Computed values

Compound; Functional; Volume per atom [Å³ per atom]
full-Heusler Ru2TiSn; r2SCAN meta-GGA; 15